We ran HSE06 on r2SCAN geometries on an O atom (bonded to 3 Ga; 2.74 Å from the defect) at an O vacancy with one H 2.9 Å away (charge -1; as H on metal; the missing O was bonded to 3 Ga; the metals nearest to the vacant site are Ga at 1.3 Å, Ga at 1.6 Å, Ga at 2.6 Å, Ga at 3.5 Å and Ga at 3.5 Å) in Ga2O3 with an amorphous structure (remark: such values missed their lab check; a learned potential made the glass; metals trap two of the electrons) and found that its ¹⁷O QCC (C_Q) is 6.56 MHz.
We ran LAK on r2SCAN geometries on an O atom (bonded to 2 In and 2 Ga; 3.93 Å from the defect) at an O vacancy holding one H (charge +1; as H on metal; the missing O was bonded to 4 In; nearest metals In at 2.0 Å, In at 2.2 Å, In at 2.4 Å, In at 2.6 Å and In at 3.3 Å) in a-InGaO (In:Ga = 3:1) (remark: such values missed their lab check; a learned potential made the glass) and found that its ¹⁷O QCC (C_Q) is 3.22 MHz.
We ran r²SCAN on an O atom (bonded to 3 Ga at 1.84 to 1.96 Å) in amorphous Ga-Zn oxide (Ga:Zn = 2:1) (defect-free, quenched sample 8) (remark: such values missed their lab check; a learned potential made the glass) and found that its ¹⁷O QCC (C_Q) is 4.73 MHz and its EFG asymmetry parameter η is 0.65.
We ran HSE06 on r2SCAN geometries on an O atom (bonded to 1 In and 3 Ga; 3.35 Å from the defect) at interstitial H (charge -1; as H on metal; nearest metals In at 1.7 Å, In at 2.7 Å, In at 2.9 Å, In at 3.3 Å and In at 3.4 Å) in amorphous In-Ga oxide (In:Ga = 2:1) (remark: such values missed their lab check; a learned potential made the glass; usually not the lowest form at this charge; includes a lasting rearrangement of the glass) and found that its ¹⁷O QCC (C_Q) is 3.20 MHz.
We ran r²SCAN on an O atom (bonded to 2 In and 1 Ga at 1.85 to 2.14 Å) in amorphous multicomponent oxide with In, Ga and Zn cations in a mole ratio of 2:3:1 (defect-free, melt-quenched sample 7) (remark: such values missed their lab check; a learned potential made the glass) and found that its ¹⁷O QCC (C_Q) is 4.30 MHz and its EFG asymmetry parameter η is 0.27.
When an O atom (bonded to 1 Ga and 2 Zn; to 1 Ga and 3 Zn without the defect; 3.08 Å from the defect) at an O vacancy with one H 3.6 Å away (charge -1; as H on metal; the missing O was bonded to 1 Ga and 3 Zn; the metals nearest to the vacant site are Zn at 1.2 Å, Ga at 1.6 Å, Zn at 2.4 Å, Ga at 3.0 Å and Ga at 3.5 Å) in amorphous In-Ga-Zn oxide (In:Ga:Zn = 1:3:2) is calculated with LAK on r2SCAN geometries (remark: such values missed their lab check; a learned potential made the glass; metals trap two of the electrons, and in HSE06 such forms are almost never as stable as charge +1), the ¹⁷O QCC (C_Q) is 5.76 MHz.
When an O atom (bonded to 1 In and 2 Ga; 2.66 Å from the defect) at interstitial H (charge -1; as H on metal; nearest metals Ga at 1.6 Å, Ga at 1.9 Å, Zn at 3.1 Å, In at 3.1 Å and Ga at 3.4 Å) in amorphous multicomponent oxide with In, Ga and Zn cations in a mole ratio of 2:1:2 is calculated with LAK on r2SCAN geometries (remark: such values missed their lab check; a learned potential made the glass; usually not the lowest form at this charge; includes a lasting rearrangement of the glass), the ¹⁷O QCC (C_Q) is 4.51 MHz.
When an O atom (bonded to 1 Ga and 2 Zn at 1.84 to 2.00 Å) in amorphous Ga-Zn oxide (Ga:Zn = 1:5) (defect-free, quenched sample 7) is calculated with HSE06 on r2SCAN geometries (remark: such values missed their lab check; a learned potential made the glass), the ¹⁷O QCC (C_Q) is 3.57 MHz.
We ran HSE06 on r2SCAN geometries on an O atom (bonded to 2 In and 1 Ga; 3.46 Å from the defect) at an O vacancy holding one H (charge -1; as H on metal; the missing O was bonded to 1 In and 2 Ga; nearest metals Ga at 1.7 Å, Ga at 1.9 Å, In at 2.2 Å, In at 3.2 Å and Ga at 3.5 Å) in a-InGaO (In:Ga = 1:2) (remark: such values missed their lab check; a learned potential made the glass; the structure isn't a minimum in HSE06; metals trap two of the electrons, and in HSE06 such forms are almost never as stable as charge +1) and found that its ¹⁷O QCC (C_Q) is 5.45 MHz.
We ran r²SCAN on an O atom (bonded to 2 Ga and 1 Zn; 2.78 Å from the defect) at an O vacancy holding one H (charge +1; as H on metal; the missing O was bonded to 1 In and 2 Ga; nearest metals Ga at 1.7 Å, In at 2.7 Å, Ga at 2.9 Å, Ga at 3.0 Å and Zn at 3.1 Å) in amorphous multicomponent oxide with In, Ga and Zn cations in a mole ratio of 1:2:1 (remark: such values missed their lab check; a learned potential made the glass) and found that its ¹⁷O QCC (C_Q) is 4.04 MHz and its EFG asymmetry parameter η is 0.33.
When an O atom (bonded to 2 Ga and 1 Zn; 3.86 Å from the defect) at interstitial H (charge -1; as H on metal; nearest metals Zn at 1.7 Å, Zn at 1.8 Å, Ga at 3.1 Å, Zn at 3.1 Å and Ga at 3.2 Å) in amorphous multicomponent oxide with In, Ga and Zn cations in a mole ratio of 3:2:1 is calculated with r²SCAN (remark: such values missed their lab check; a learned potential made the glass; usually not the lowest form at this charge), the ¹⁷O QCC (C_Q) is 5.03 MHz and the EFG asymmetry parameter η is 0.55.
We ran HSE06 on r2SCAN geometries on an O atom (bonded to 2 In and 2 Zn; 3.69 Å from the defect) at interstitial H (charge -1; as a hydroxyl; nearest metals Ga at 2.3 Å, Zn at 2.4 Å, In at 2.7 Å, Zn at 2.8 Å and In at 2.9 Å) in amorphous multicomponent oxide with In, Ga and Zn cations in a mole ratio of 5:1:3 (remark: such values missed their lab check; a learned potential made the glass; it may ionize in a larger cell; metals trap two of the electrons, and in HSE06 such forms are almost never as stable as charge +1; includes a lasting rearrangement of the glass) and found that its ¹⁷O QCC (C_Q) is 2.46 MHz.
When an O atom (bonded to 2 In and 1 Ga; 3.96 Å from the defect) at an O vacancy with one H 2.1 Å away (charge -1; as H on metal; the missing O was bonded to 1 In and 3 Zn; the metals nearest to the vacant site are Zn at 1.6 Å, Zn at 1.9 Å, In at 2.0 Å, Zn at 2.7 Å and Zn at 3.3 Å) in amorphous multicomponent oxide with In, Ga and Zn cations in a mole ratio of 3:1:1 is calculated with LAK on r2SCAN geometries (remark: such values missed their lab check; a learned potential made the glass; it may ionize in a larger cell; metals trap two of the electrons, and in HSE06 such forms are almost never as stable as charge +1), the ¹⁷O QCC (C_Q) is 2.87 MHz.
We ran HSE06 on r2SCAN geometries on an O atom (bonded to 1 In and 3 Zn; 3.40 Å from the defect) at interstitial H (charge -1; as H on metal; nearest metals Zn at 1.7 Å, Ga at 1.8 Å, In at 2.6 Å, Ga at 3.0 Å and Zn at 3.0 Å) in amorphous multicomponent oxide with In, Ga and Zn cations in a mole ratio of 2:1:3 (remark: such values missed their lab check; a learned potential made the glass; usually not the lowest form at this charge) and found that its ¹⁷O QCC (C_Q) is 2.19 MHz.
When an O atom (bonded to 3 In and 1 Zn; to 4 In without the defect; 3.13 Å from the defect) at an O vacancy holding two H (charge 0; as two H on metals; the missing O was bonded to 3 In; nearest metals In at 1.8 Å, In at 2.2 Å, In at 2.3 Å, In at 3.1 Å and In at 3.3 Å) in a-InZnO (In:Zn = 5:1) is calculated with HSE06 on r2SCAN geometries (remark: such values missed their lab check; a learned potential made the glass; includes a lasting rearrangement of the glass), the ¹⁷O QCC (C_Q) is 1.91 MHz.
We ran r²SCAN on an O atom (bonded to 4 In; 2.66 Å from the defect) at an O vacancy holding two H (charge +2; as one H on metal and a hydroxyl; the missing O was bonded to 4 In; nearest metals In at 2.1 Å, In at 2.1 Å, In at 2.4 Å, In at 2.6 Å and In at 3.5 Å) in In2O3 with an amorphous structure (remark: such values missed their lab check; a learned potential made the glass) and found that its ¹⁷O QCC (C_Q) is -1.71 MHz and its EFG asymmetry parameter η is 0.58.
We ran r²SCAN on an O atom (bonded to 2 In and 2 Zn at 1.98 to 2.22 Å) (the higher in coupling of 2 such) in a-InZnO (In:Zn = 1:2) (defect-free, melt-quenched sample 7) (remark: such values missed their lab check; a learned potential made the glass) and found that its ¹⁷O QCC (C_Q) is 2.75 MHz and its EFG asymmetry parameter η is 0.52.
We ran LAK on r2SCAN geometries on an O atom (bonded to 1 In and 2 Ga; 3.33 Å from the defect) at interstitial H (charge -1; as H on metal; nearest metals Ga at 1.5 Å, Ga at 2.6 Å, Ga at 2.6 Å, In at 2.9 Å and Zn at 3.2 Å) in amorphous multicomponent oxide with In, Ga and Zn cations in a mole ratio of 1:4:1 (remark: such values missed their lab check; a learned potential made the glass; usually not the lowest form at this charge; includes a lasting rearrangement of the glass) and found that its ¹⁷O QCC (C_Q) is 5.02 MHz.
When an O atom (bonded to 1 In and 3 Zn; 3.49 Å from the defect) (the higher in coupling of 2 such) at an O vacancy with one H 3.7 Å away (charge -1; as H on metal; the missing O was bonded to 2 In and 2 Zn; the metals nearest to the vacant site are Zn at 1.8 Å, In at 2.0 Å, Zn at 2.3 Å, In at 2.7 Å and In at 3.4 Å) in amorphous In-Ga-Zn oxide (In:Ga:Zn = 5:1:6) is calculated with r²SCAN (remark: such values missed their lab check; a learned potential made the glass; it may ionize in a larger cell; metals trap two of the electrons, and in HSE06 such forms are almost never as stable as charge +1), the ¹⁷O QCC (C_Q) is 2.95 MHz and the EFG asymmetry parameter η is 0.64.
We ran LAK on r2SCAN geometries on an O atom (bonded to 1 In, 1 Ga and 1 Zn; 3.74 Å from the defect) at interstitial H (charge -1; as H on metal; nearest metals Zn at 1.7 Å, In at 2.0 Å, Zn at 2.8 Å, In at 3.3 Å and Zn at 3.4 Å) in amorphous multicomponent oxide with In, Ga and Zn cations in a mole ratio of 1:1:4 (remark: such values missed their lab check; a learned potential made the glass; usually not the lowest form at this charge) and found that its ¹⁷O QCC (C_Q) is 4.33 MHz.
We ran LAK on r2SCAN geometries on an O atom (bonded to 3 In and 1 Zn; 2.96 Å from the defect) at an O vacancy with one H 2.6 Å away (charge -1; as H on metal; the missing O was bonded to 3 In and 1 Zn; the metals nearest to the vacant site are Ga at 1.7 Å, In at 1.7 Å, In at 2.5 Å, In at 2.9 Å and Zn at 3.2 Å) in amorphous multicomponent oxide with In, Ga and Zn cations in a mole ratio of 4:1:1 (remark: such values missed their lab check; a learned potential made the glass; metals trap two of the electrons, and in HSE06 such forms are almost never as stable as charge +1) and found that its ¹⁷O QCC (C_Q) is 1.87 MHz.
We ran r²SCAN on an O atom (bonded to 3 In and 1 Zn; 3.08 Å from the defect) at an O vacancy with one H 4.0 Å away (charge +1; as H on metal; the missing O was bonded to 1 In and 2 Zn; the metals nearest to the vacant site are Zn at 1.8 Å, In at 2.2 Å, Zn at 2.3 Å, In at 2.8 Å and Ga at 3.1 Å) in a-InGaZnO4 (cooling rate 270 K/ps) (remark: such values missed their lab check; a learned potential made the glass; includes a lasting rearrangement of the glass; the sign means little, as η is near 1) and found that its ¹⁷O QCC (C_Q) is -1.97 MHz and its EFG asymmetry parameter η is 0.90.
We ran r²SCAN on an O atom (bonded to 2 In and 1 Ga at 1.79 to 2.12 Å) in amorphous In-Ga oxide (In:Ga = 1:1) (defect-free, quenched sample 5) (remark: such values missed their lab check; a learned potential made the glass) and found that its ¹⁷O QCC (C_Q) is 5.61 MHz and its EFG asymmetry parameter η is 0.34.
We ran LAK on r2SCAN geometries on an O atom (bonded to 2 Ga and 1 Zn; 3.22 Å from the defect) at an O vacancy holding one H (charge -1; as H on metal; the missing O was bonded to 1 Ga and 3 Zn; nearest metals Ga at 1.7 Å, Zn at 1.9 Å, Zn at 2.1 Å, Zn at 2.3 Å and Ga at 3.5 Å) in a-GaZnO (Ga:Zn = 1:2) (remark: such values missed their lab check; a learned potential made the glass; metals trap two of the electrons, and in HSE06 such forms are almost never as stable as charge +1) and found that its ¹⁷O QCC (C_Q) is 3.86 MHz.
When an O atom (bonded to 3 Ga; 3.37 Å from the defect) at an O vacancy (charge +2; the missing O was bonded to 2 Ga and 1 Zn; nearest metals Ga at 3.0 Å, Zn at 3.0 Å, Ga at 3.0 Å, Ga at 3.0 Å and Ga at 3.7 Å) in a-GaZnO (Ga:Zn = 1:1) is calculated with HSE06 on r2SCAN geometries (remark: such values missed their lab check; a learned potential made the glass; includes a lasting rearrangement of the glass), the ¹⁷O QCC (C_Q) is 5.89 MHz.
When an O atom (bonded to 2 In, 1 Ga and 1 Zn; 2.78 Å from the defect) at an O vacancy (charge +2; the missing O was bonded to 1 In and 2 Ga; nearest metals Ga at 1.7 Å, Ga at 2.2 Å, In at 2.3 Å, Zn at 3.1 Å and In at 3.3 Å) in amorphous multicomponent oxide with In, Ga and Zn cations in a mole ratio of 2:1:1 is calculated with HSE06 on r2SCAN geometries (remark: such values missed their lab check; a learned potential made the glass; includes a lasting rearrangement of the glass), the ¹⁷O QCC (C_Q) is 2.36 MHz.
When an O atom (bonded to 3 In at 2.07 to 2.14 Å) in amorphous multicomponent oxide with In, Ga and Zn cations in a mole ratio of 10:1:1 (defect-free, melt-quenched sample 7) is calculated with r²SCAN (remark: such values missed their lab check; a learned potential made the glass), the ¹⁷O QCC (C_Q) is 4.54 MHz and the EFG asymmetry parameter η is 0.32.
When an O atom (bonded to 2 Ga and 1 Zn; 3.20 Å from the defect) at an O vacancy (charge 0; the missing O was bonded to 4 Zn; nearest metals Zn at 1.6 Å, Zn at 1.8 Å, Zn at 1.8 Å, Zn at 2.9 Å and Zn at 3.1 Å) in amorphous multicomponent oxide with In, Ga and Zn cations in a mole ratio of 1:3:6 is calculated with LAK on r2SCAN geometries (remark: such values missed their lab check; a learned potential made the glass), the ¹⁷O QCC (C_Q) is 5.49 MHz.
When an O atom (bonded to 1 In and 2 Ga at 1.97 to 2.10 Å) in a-InGaO (In:Ga = 1:5) (defect-free, melt-quenched sample 4) is calculated with r²SCAN (remark: such values missed their lab check; a learned potential made the glass), the ¹⁷O QCC (C_Q) is 5.01 MHz and the EFG asymmetry parameter η is 0.23.
When an O atom (bonded to 4 Zn; 3.56 Å from the defect) at an O vacancy with one H 2.6 Å away (charge +1; as H on metal; the missing O was bonded to 1 In and 3 Zn; the metals nearest to the vacant site are Zn at 2.4 Å, Zn at 2.6 Å, Zn at 2.7 Å, In at 2.9 Å and Zn at 3.1 Å) in a-InZnO (In:Zn = 1:5) is calculated with LAK on r2SCAN geometries (remark: such values missed their lab check; a learned potential made the glass; includes a lasting rearrangement of the glass), the ¹⁷O QCC (C_Q) is 1.39 MHz.
When an O atom (bonded to 4 Zn; 2.60 Å from the defect) at an O vacancy with one H 4.0 Å away (charge -1; as H on metal; the missing O was bonded to 2 In and 2 Zn; the metals nearest to the vacant site are In at 1.3 Å, In at 1.7 Å, In at 2.8 Å, Zn at 3.8 Å and Ga at 3.8 Å) in amorphous multicomponent oxide with In, Ga and Zn cations in a mole ratio of 3:1:2 is calculated with r²SCAN (remark: such values missed their lab check; a learned potential made the glass; metals trap two of the electrons, and in HSE06 such forms are almost never as stable as charge +1), the ¹⁷O QCC (C_Q) is 1.08 MHz and the EFG asymmetry parameter η is 0.54.
We ran r²SCAN on an O atom (neighbours Zn at 1.91 Å (which has 3 O), Ga at 1.92 Å (4 O), In at 2.22 Å (6 O), Zn at 2.30 Å (3 O); 2.72 Å from the defect) at an O vacancy holding one H (charge -1; as H on metal; the missing O was bonded to 1 In and 3 Zn; nearest metals Zn at 1.7 Å, In at 1.8 Å, Zn at 2.2 Å, Zn at 2.5 Å and Zn at 3.5 Å) in amorphous multicomponent oxide with In, Ga and Zn cations in a mole ratio of 1:1:2 (remark: such values missed their lab check; a learned potential made the glass; it may ionize in a larger cell; metals trap two of the electrons, and in HSE06 such forms are almost never as stable as charge +1) and found that its ¹⁷O QCC (C_Q) is 3.38 MHz and its EFG asymmetry parameter η is 0.38.